Computed values

[BEEF-vdW] (110) cubic TiMnRhGe surface (space group F-43m), 12.6 Å thick: net magnetization = 0.21 Bohr magnetons per atom
[HSE06] Na2AcBiSe4 (space group P2/m), neutral Na-on-Bi antisite, 32-atom cell (remark: doubtful): net μ_spin per cell = 0.000 μ_B
[r²SCAN+SOC] LaY4P5 (space group Immm), (010) surface, 11.4 Å film: mean density of states in a window of roughly ±0.2 eV centred on EF = 0.024 states/eV per atom
[r²SCAN+SOC] tetragonal Nb4O5 (space group P42/nmc): mean density of states in a window of roughly ±0.4 eV centred on EF = 0.294 states/eV per atom
[r2SCAN] Bi2CuO4 (space group P4/ncc) (remark: not the ground state): highest spin moment of any atom = 0.632 μ_B; vs observed: ordered moment 0.63 μB (for Cu, very low temperature)
[GAM] tetragonal CaPt2ZnSi (space group P4/nmm), neutral point defect V_Zn, 30-atom simulation cell, with respect to the elemental phases (remark: doubtful: it includes the strain energy of another functional's geometry): defect formation energy = 0.67 eV
[LDA] hexagonal BaSi4O9 (space group P-6c2), point defect Rh_Si (4-fold site), sublattice concentration 1/8 (remark: doubtful: it includes the strain energy of another functional's geometry): substitution energy E_sub = 8.39 eV
[PBEsol] tetragonal HfGaAl2 (space group I4/mmm), neutral point defect Ga_Al, 36-atom simulation cell, with respect to the elemental phases: defect formation energy = -0.04 eV
[vdW-DF3-opt1] monoclinic BaCaZn2Sn2 (space group C2/m): calculated VBM–CBM gap = 0.00 eV
[SevenNet-0 (machine-learned potential)] orthorhombic La2Cu8AlIn (space group Immm): G_VRH = 27.62 GPa, VRH Young's modulus = 75.28 GPa, highest zone-center phonon frequency of the computed cell = 295.6 cm^-1, mixing enthalpy with respect to Cmmm LaCu4In and Cmmm LaCu4Al = 0.618 meV per atom, Hill-averaged Poisson ratio = 0.363, longitudinal wave velocity of the polycrystalline aggregate = 4.135 km s⁻¹
[rVV10] monoclinic AgAuS (space group P21/m), neutral point defect V_S, 36-atom simulation cell, with respect to the elemental phases: defect formation energy = 1.90 eV
[r2SCAN] orthorhombic YbCuBi (space group Cmc21), point defect Zn_Cu, sublattice concentration 1/8 (remark: doubtful): mean density of states in a window of roughly ±0.4 eV centred on EF = 1.795 states/eV per atom
[PET-OMAD-S (machine-learned potential)] rhombohedral Ag6TeO8 (space group R-3), neutral point defect H_i, 30-atom simulation cell, with respect to the elemental phases: defect formation energy = -0.47 eV
[SevenNet-l3i5 (machine-learned potential)] (11-20) rhombohedral La2CoCuO6 surface (space group R-3), 8.2 Å thick: E_surf = 0.53 J/m2
[r2SCAN] (001) monoclinic CaPtGe surface (space group P21/c), 13.9 Å thick: mean density of states in a window of roughly ±0.2 eV centred on EF = 0.488 states/eV per atom
[PBEsol] (010) orthorhombic La2RuFeSi4 surface (space group Amm2), 10.5 Å thick: E_surf = 1.79 J/m2
[rev-vdW-DF2] (10-10) hexagonal cobalt(II) sulfide surface, 11.4 Å thick (remark: doubtful: it includes the strain energy of another functional's geometry): E_surf = 0.83 J/m2
[LDA] tetragonal RuPt2NiAl4 (space group I4/mmm), neutral point defect Ni_Ru, 32-atom simulation cell, with respect to the elemental phases (remark: doubtful: it includes the strain energy of another functional's geometry): defect formation energy = 0.56 eV
[MACE-MPA-0 (machine-learned potential)] tetragonal MoCo8 (space group I4/mmm): heat of formation = 0.06 eV/atom
[r2SCAN] tetragonal Mg4YAu5 (space group P4/mmm), point defect Al_Mg (next to 8 Au and 6 Mg), sublattice concentration 1/16: lattice parameter a = 3.342 angstrom, c-axis length = 16.57 angstrom, average distance from the dopant site to its 14 nearest neighbors = 2.988 angstrom, per-atom volume change ΔV/V0 = -0.401 %
[SOGGA] La3RuIn, film, in (10-10) orientation,, ~13 Å thick, indexed on the ordered crystal's axes, outermost La replaced by Lu: work function Φ = 3.13 eV
[TM] orthorhombic Ti3MoPt (space group Cmcm): mean density of states in a window of roughly ±0.2 eV centred on EF = 0.744 states/eV per atom
[PBEsol] (110) cubic RuCoGa2 surface (space group Fm-3m), 4.1 Å thick: E_surf = 1.95 J/m2
[PBEsol+DMFT] monoclinic copper germanium selenide (Cu2GeSe3) (space group Cm), point defect Mn_Ge, sublattice concentration 1/5: maximum PM-phase persistent d-shell moment = 4.146 μ_B, maximum instantaneous local moment of a d shell = 4.229 μ_B